S at the Σ7 (321)[-111] symmetric tilt grain boundary in fcc Rh (1.23 solute atoms per nm²) was studied in PBEsol (remark: the same calculation in r2SCAN missed its lab check), where its segregation energy from its most stable site in bulk Rh (negative if bound) (most stable site) equals -1.66 eV.